DFT results

At the r²SCAN + T-matrix and Boltzmann transport level, a Ta substitutional on Ga in GaAs (charge +1, 1 unpaired electron, no free-carrier scattering, 1e20 defects/cm³) (remark: this method missed its lab check on dopants that give free carriers; the defect's scattering is probably a little low; leaves out scattering by the defect's spin or reorientation; the force constants are rough; sensitive to a small gap between the defect's levels) shows an average inverse relaxation time for phonon-defect scattering at 0.5 THz (force-constant change ΔK only) of 0.16 ns⁻¹, an average inverse relaxation time for phonon-defect scattering at 1 THz (force-constant change ΔK only) of 4.9 ns⁻¹, an average inverse relaxation time for phonon-defect scattering at 1.5 THz (force-constant change ΔK only) of 58 ns⁻¹, an average inverse relaxation time for phonon-defect scattering at 2 THz (force-constant change ΔK only) of 59 ns⁻¹, an average inverse relaxation time for phonon-defect scattering at 3 THz (force-constant change ΔK only) of 46 ns⁻¹ and an average inverse relaxation time for phonon-defect scattering at 4 THz (force-constant change ΔK only) of 11 ns⁻¹. According to PBEsol (partly with r²SCAN force constants) + T-matrix and Boltzmann transport, interstitial N in 4H-SiC (No. 186) (4H polytype, charge -1, no free-carrier scattering, 1e20 defects/cm³) (remark: the same calculation in r2SCAN missed its lab check on dopants that give free carriers; the defect's scattering is probably a little low; from a small supercell, whose images affect the defect strongly) has an average inverse relaxation time for phonon-defect scattering at 2 THz (force-constant change ΔK only) of 1.4 ns⁻¹, an average inverse relaxation time for phonon-defect scattering at 3 THz (force-constant change ΔK only) of 14 ns⁻¹, an average inverse relaxation time for phonon-defect scattering at 4 THz (force-constant change ΔK only) of 160 ns⁻¹, an average inverse relaxation time for phonon-defect scattering at 6 THz (force-constant change ΔK only) of 58 ns⁻¹, an average inverse relaxation time for phonon-defect scattering at 8 THz (force-constant change ΔK only) of 81 ns⁻¹ and an average inverse relaxation time for phonon-defect scattering at 12 THz (force-constant change ΔK only) of 90 ns⁻¹. According to PBEsol (partly with r²SCAN force constants) + T-matrix and Boltzmann transport, an As substitutional on O in monoclinic HfO2 (threefold O site, charge +5, As relaxed off the site, like an interstitial beside a vacancy, no free-carrier scattering, 1e20 defects/cm³) (remark: the same calculation in r2SCAN missed its lab check on dopants that give free carriers; the defect's scattering is probably a little low; the host's anharmonic force constants fit less well than usual) has an average inverse relaxation time for phonon-defect scattering at 1.5 THz (force-constant change ΔK only) of 19 ns⁻¹, an average inverse relaxation time for phonon-defect scattering at 2 THz (force-constant change ΔK only) of 120 ns⁻¹, an average inverse relaxation time for phonon-defect scattering at 3 THz (force-constant change ΔK only) of 150 ns⁻¹, an average inverse relaxation time for phonon-defect scattering at 4 THz (force-constant change ΔK only) of 160 ns⁻¹, an average inverse relaxation time for phonon-defect scattering at 6 THz (force-constant change ΔK only) of 180 ns⁻¹ and an average inverse relaxation time for phonon-defect scattering at 8 THz (force-constant change ΔK only) of 190 ns⁻¹. According to r²SCAN + T-matrix and Boltzmann transport, a C substitutional on Be in wurtzite BeO (charge -2, C relaxed off the site, like an interstitial beside a vacancy, no free-carrier scattering, 1e20 defects/cm³) (remark: this method missed its lab check on dopants that give free carriers; the defect's scattering is probably a little low) has an average inverse relaxation time for phonon-defect scattering at 3 THz (force-constant change ΔK only) of 4.8 ns⁻¹, an average inverse relaxation time for phonon-defect scattering at 4 THz (force-constant change ΔK only) of 24 ns⁻¹, an average inverse relaxation time for phonon-defect scattering at 6 THz (force-constant change ΔK only) of 250 ns⁻¹, an average inverse relaxation time for phonon-defect scattering at 8 THz (force-constant change ΔK only) of 210 ns⁻¹, an average inverse relaxation time for phonon-defect scattering at 12 THz (force-constant change ΔK only) of 200 ns⁻¹ and an average inverse relaxation time for phonon-defect scattering at 16 THz (force-constant change ΔK only) of 210 ns⁻¹. According to PBEsol (partly with r²SCAN force constants) + T-matrix and Boltzmann transport, an Au substitutional on In in rhombohedral ZnInGaO4 (No. 160) (ordered model, neutral, 1e20 defects/cm³) (remark: the same calculation in r2SCAN missed its lab check; the real, disordered material conducts heat much less well) has an average inverse relaxation time for phonon-defect scattering at 0.5 THz (force-constant change ΔK only) of 0.023 ns⁻¹, an average inverse relaxation time for phonon-defect scattering at 1 THz (force-constant change ΔK only) of 0.32 ns⁻¹, an average inverse relaxation time for phonon-defect scattering at 1.5 THz (force-constant change ΔK only) of 1.7 ns⁻¹, an average inverse relaxation time for phonon-defect scattering at 2 THz (force-constant change ΔK only) of 3.2 ns⁻¹, an average inverse relaxation time for phonon-defect scattering at 3 THz (force-constant change ΔK only) of 28 ns⁻¹ and an average inverse relaxation time for phonon-defect scattering at 4 THz (force-constant change ΔK only) of 52 ns⁻¹. At the HSE06 (partly with r²SCAN force constants) + T-matrix and Boltzmann transport level, interstitial Al in cubic BP (charge +2, 1 unpaired electron, no free-carrier scattering, 1e20 defects/cm³) (remark: the same calculation in r2SCAN missed its lab check on dopants that give free carriers; leaves out scattering by the defect's spin or reorientation; from a small supercell, whose images affect the defect strongly; the force constants are rough) shows an average inverse relaxation time for phonon-defect scattering at 1.5 THz (force-constant change ΔK only) of 0.026 ns⁻¹, an average inverse relaxation time for phonon-defect scattering at 2 THz (force-constant change ΔK only) of 0.087 ns⁻¹, an average inverse relaxation time for phonon-defect scattering at 3 THz (force-constant change ΔK only) of 0.51 ns⁻¹, an average inverse relaxation time for phonon-defect scattering at 4 THz (force-constant change ΔK only) of 2.0 ns⁻¹, an average inverse relaxation time for phonon-defect scattering at 6 THz (force-constant change ΔK only) of 18 ns⁻¹ and an average inverse relaxation time for phonon-defect scattering at 8 THz (force-constant change ΔK only) of 76 ns⁻¹. According to r²SCAN + T-matrix and Boltzmann transport, Mn on Si's site in diamond cubic Si (Fd-3m) (charge +1, 2 unpaired electrons, no free-carrier scattering, 1e20 defects/cm³) (remark: this method missed its lab check on dopants that give free carriers; leaves out scattering by the defect's spin or reorientation) has an average inverse relaxation time for phonon-defect scattering at 1 THz (force-constant change ΔK only) of 0.22 ns⁻¹, an average inverse relaxation time for phonon-defect scattering at 1.5 THz (force-constant change ΔK only) of 1.2 ns⁻¹, an average inverse relaxation time for phonon-defect scattering at 2 THz (force-constant change ΔK only) of 4.6 ns⁻¹, an average inverse relaxation time for phonon-defect scattering at 3 THz (force-constant change ΔK only) of 96 ns⁻¹, an average inverse relaxation time for phonon-defect scattering at 4 THz (force-constant change ΔK only) of 140 ns⁻¹ and an average inverse relaxation time for phonon-defect scattering at 6 THz (force-constant change ΔK only) of 110 ns⁻¹. According to PBEsol (partly with r²SCAN force constants) + T-matrix and Boltzmann transport, interstitial Fe in α-Al2O3 (R-3c) (neutral, 2 unpaired electrons, 1e20 defects/cm³) (remark: the same calculation in r2SCAN missed its lab check; leaves out scattering by the defect's spin or reorientation) has an average inverse relaxation time for phonon-defect scattering at 2 THz (force-constant change ΔK only) of 5.8 ns⁻¹, an average inverse relaxation time for phonon-defect scattering at 3 THz (force-constant change ΔK only) of 41 ns⁻¹, an average inverse relaxation time for phonon-defect scattering at 4 THz (force-constant change ΔK only) of 150 ns⁻¹, an average inverse relaxation time for phonon-defect scattering at 6 THz (force-constant change ΔK only) of 250 ns⁻¹, an average inverse relaxation time for phonon-defect scattering at 8 THz (force-constant change ΔK only) of 180 ns⁻¹ and an average inverse relaxation time for phonon-defect scattering at 12 THz (force-constant change ΔK only) of 160 ns⁻¹.